## wurtzite ZnO with Mg on 75% of the cation sites, stress-free, one quasi-random Mg36Zn12O48 cell, single domain
r2SCAN+rVV10 results
remark: not checked against measurements
e33 piezoelectric coefficient: 1.74 C/m²
e31 piezoelectric coefficient: -0.69 C/m²
e15 piezoelectric coefficient: -0.42 C/m²
e31,eff of a substrate-clamped thin film: -1.86 C/m²